DFT results

rev-vdW-DF2 predicts that SiH4 on Ni/Si-terminated NiSi(111) with 8.6 preadsorbed CO per nm² (1.16 nm² cell) (remark: this method missed its lab check on clean surfaces; the surface itself rearranges) has an energy of adsorption (negative = exothermic) of -0.27 eV and a change in E_ads with respect to the pristine surface (positive = less strongly bound) of 0.00 eV.
r²SCAN+rVV10//rev-vdW-DF2 predicts that Ni(CO)4 on Al/Ni-terminated NiAl(110) with 4.3 preadsorbed C2H5 per nm² (0.94 nm² cell) (remark: the same calculation in rev-vdW-DF2 missed its lab check on clean surfaces; the layer rearranges into a higher form than its reference, and a lower one may exist) has an energy of adsorption (negative = exothermic) of -1.95 eV and a change in E_ads with respect to the pristine surface (positive = less strongly bound) of 0.17 eV.
ωB97M-V//r²SCAN+rVV10 predicts that WF6 on GaN(10-10) with every top Ga capped by one OH and every top N capped by one H (coverage 1.01 per nm², intact) (remark: not checked against measurements; at best metastable, as a reacted form is lower in r2SCAN+rVV10; a bond of the surface opens) has an adsorption energy, defined as E(adsorbate/surface) − E(surface) − E(free adsorbate) of -1.36 eV.
r²SCAN+rVV10//rev-vdW-DF2 gives Ti(N(CH3)2)2Cl2 adsorbed on Si-terminated C54-TiSi2(111) precovered with 7.3 CH3 per nm² (1.36 nm² cell) (remark: the same calculation in rev-vdW-DF2 missed its lab check on clean surfaces; the surface itself rearranges; the layer rearranges into a lower form than its reference; an adsorbed state may be short-lived; the layer has a lower arrangement that the search missed; may include a further rebuilding of the surface) an energy of adsorption (negative = exothermic) of -0.46 eV.
optB88-vdW//rev-vdW-DF2 gives the Rh(C2H4)2(acac) adsorbate on Rh(100) (acac: acetylacetonate) (remark: the same calculation in rev-vdW-DF2 missed its lab check) an energy of adsorption (negative = exothermic) of -2.97 eV and an E_f (vs. Rh(s), CH4(g), H2O(g), H2(g)) of 6.87 eV.
r²SCAN+rVV10//rev-vdW-DF2 predicts that RuCl2(CO)3 adsorbed on Ru/Si-terminated CsCl-type RuSi(110) precovered with 5.1 Cl per nm² (0.97 nm² cell) (remark: the same calculation in rev-vdW-DF2 missed its lab check on clean surfaces; the surface itself rearranges; an adsorbed state may be short-lived) has an energy of adsorption (negative = exothermic) of -2.04 eV and a change in E_ads with respect to the pristine surface (positive = less strongly bound) of 1.33 eV.
rev-vdW-DF2 gives SiH3F adsorbed on Si-terminated HfSi(210) (axes b < c < a) (remark: this method missed its lab check) an energy of adsorption (negative = exothermic) of -1.41 eV and a ΔE_form with HF, SiH4 and H2 gases as the energy reference of -2.51 eV.
r²SCAN+rVV10//rev-vdW-DF2 predicts that Nb(CH3)3Cl2 adsorbed on the Si-terminated NbSi2(10-12) surface precovered with 13.7 Si atoms/nm² (1.53 nm² cell) (remark: the same calculation in rev-vdW-DF2 missed its lab check on clean surfaces; an adsorbed state may be short-lived; a ligand has nearly left the adsorbed molecule; the layer has a lower arrangement that the search missed) has an energy of adsorption (negative = exothermic) of -0.97 eV and a change in E_ads with respect to the pristine surface (positive = less strongly bound) of 0.71 eV.
optB88-vdW//rev-vdW-DF2 gives N2H4 on Me-amd-precovered Ru(10-15) (2.4 Me-amd/nm²) (1.69 nm² cell, Me-amd: N,N'-dimethylacetamidinate) (remark: the same calculation in rev-vdW-DF2 missed its lab check on clean surfaces) an energy of adsorption (negative = exothermic) of -1.45 eV.
r²SCAN+rVV10 gives WCl5 adsorbed on fluorinated wurtzite ZnO(10-10), with 11.9 F per nm² (coverage 0.75 per nm², intact) (remark: not checked against measurements; partly dissociated, with a bond stretched by over 18%; the surface is metastable, as it has a lower form; at best metastable, as a reacted form is lower in r2SCAN+rVV10; a bond of the surface opens) an adsorption energy, defined as E(adsorbate/surface) − E(surface) − E(free adsorbate) of -2.27 eV.
r²SCAN+rVV10 gives C₆H₅NH₂ on a clean GaSb(110) slab (coverage 0.63 per nm², intact) (remark: this method missed its lab check) an adsorption energy, defined as E(adsorbate/surface) − E(surface) − E(free adsorbate) of -1.22 eV.
optB88-vdW//rev-vdW-DF2 gives CH3C(CH2)CH3 adsorbed on Mo(110) precovered with 23.2 B per nm² (1.12 nm² cell) (remark: the same calculation in rev-vdW-DF2 missed its lab check on clean surfaces) an energy of adsorption (negative = exothermic) of -1.51 eV and a change in E_ads with respect to the pristine surface (positive = less strongly bound) of 0.00 eV.
r²SCAN+rVV10 gives SiH3(NMe2) adsorbed on bare tetragonal SrTiO3(001), SrO-ended (coverage 0.83 per nm², intact) (remark: not checked against measurements; the real surface's reconstruction is left out) an adsorption energy, defined as E(adsorbate/surface) − E(surface) − E(free adsorbate) of -2.12 eV.
optB88-vdW//rev-vdW-DF2 gives PtCl2(CO)2 adsorbed on Si-terminated PtSi(011) (axes b < a < c) carrying 2.5 preadsorbed H per nm² (1.58 nm² cell) (remark: the same calculation in rev-vdW-DF2 missed its lab check on clean surfaces; a pose with a barely broken bond is lower; an adsorbed state may be short-lived; it may split as it lands) an energy of adsorption (negative = exothermic) of -1.94 eV.
HSE06-D3//r²SCAN+rVV10 predicts that Si(OEt)4 adsorbed on fluorinated rutile TiO2(110), with 5.2 terminal F and 5.2 bridging F per nm² (coverage 0.87 per nm², intact) (remark: not checked against measurements; depends on the slab's thickness; the surface is metastable, as it has a lower form; a bond of the surface opens) has an adsorption energy, defined as E(adsorbate/surface) − E(surface) − E(free adsorbate) of -1.56 eV.
RPBE//rev-vdW-DF2 predicts that CH3C(CH2)CH3 adsorbed on Al-terminated θ-CuAl2(001) precovered with 2.7 (Cp) per nm² (1.83 nm² cell) (remark: the same calculation in rev-vdW-DF2 missed its lab check on clean surfaces) has an energy of adsorption (negative = exothermic) of 0.33 eV.
ωB97M-V//r²SCAN+rVV10 predicts that C2H4 adsorbed on a free monolayer of WSe2 (coverage 0.66 per nm², intact) (remark: not checked against measurements) has an adsorption energy, defined as E(adsorbate/surface) − E(surface) − E(free adsorbate) of -0.23 eV.
vdW-DF2 gives C2H4 on θ = 0.5 ML O (threefold hollows, 2×1) on W(110) (coverage 0.88 per nm², intact) (remark: not checked against measurements) an adsorption energy, defined as E(adsorbate/surface) − E(surface) − E(free adsorbate) of -0.36 eV.
r²SCAN+rVV10//rev-vdW-DF2 gives SiI3CH2CHCH2 on the Co/Si-terminated (110) surface of CoSi2 (remark: the same calculation in rev-vdW-DF2 missed its lab check) an energy of adsorption (negative = exothermic) of -2.01 eV and a ΔE_f [CH4(g)/SiH4(g)/HI(g)/H2(g) reference] of -0.93 eV.
r²SCAN+rVV10 in VASP gives Hacac (enol) on bare GaP(110) (coverage 0.80 per nm², intact) (remark: this method missed its lab check) an adsorption energy, defined as E(adsorbate/surface) − E(surface) − E(free adsorbate) of -1.15 eV.
rev-vdW-DF2//r²SCAN+rVV10 gives SiHCl3 adsorbed at the hydroxylated (111) facet of bixbyite-structured In2O3 bearing 3.4 bridging OH groups per nm² (coverage 0.56 per nm², intact) (remark: not checked against measurements) an adsorption energy, defined as E(adsorbate/surface) − E(surface) − E(free adsorbate) of -1.14 eV.
rev-vdW-DF2 gives AlCl3 on Al/Co-terminated CoAl(110) with 14.3 preadsorbed Al atoms/nm² (0.91 nm² cell) (remark: this method missed its lab check on clean surfaces) an energy of adsorption (negative = exothermic) of -2.34 eV.
optB88-vdW//rev-vdW-DF2 predicts that Ni(CO)4* on Si-terminated NiSi2(111) precovered by CO* at 5.2 nm⁻² (1.15 nm² cell) (remark: the same calculation in rev-vdW-DF2 missed its lab check on clean surfaces) has an energy of adsorption (negative = exothermic) of -0.69 eV and a change in E_ads with respect to the pristine surface (positive = less strongly bound) of -0.19 eV.
rev-vdW-DF2 predicts that adsorbed CH3 on the mixed Co/Si-terminated (100) surface of CoSi with an ethylcyclopentadienyl (EtCp) precoverage of 1.9 per nm² (1.56 nm² cell) (remark: this method missed its lab check on clean surfaces) has an energy of adsorption (negative = exothermic) of -2.23 eV.